bare Mo(110) slab, reaction Mo(MeCp)(CO)2(NO) → O* + C8H7MoNO2* (Mo(MeCp)(CO)2(NO) = dicarbonyl(methylcyclopentadienyl)(nitrosyl)molybdenum) at a full inhibitor layer of acetylacetone (enol) (bound by Hacac → C5H7O2* + ½ H2; 3.3 per nm²), less one molecule per cell,, A = 1.54 nm² per cell | rev-vdW-DF2//r²SCAN+rVV10 (remark: not checked against measurements; a spectator ligand has slipped on or left its metal) | reaction energy from the separated reactants to the adsorbed products -3.59 eV
reaction Ru(C6H6)(tmm)* → Ru(CH2C(CH)CH2)(C6H6)* + H* on Ru(0001) precovered with 12.6 O per nm², 1.59 nm² cell, tmm: trimethylenemethane | optB88-vdW//rev-vdW-DF2 (remark: this method puts whole depositions too far uphill; includes a transfer of charge that depends on the cell, and is probably overstated) | reaction energy at infinite separation of the adsorbed species 0.42 eV